V2Lu2O7 [P-1], double counting: following, bands: pbesol, kelvin: 600 by PBEsol+DMFT at 600 K → relative DMFT spectral weight of the magnetic ions at the poorer gap edge (taken as 0 for no gap or a gap set by a wide band) 11 %
Al4CaO7 [C2/c] by hybrid DFT (HSE06) → computed lowest direct bandgap 5.83 eV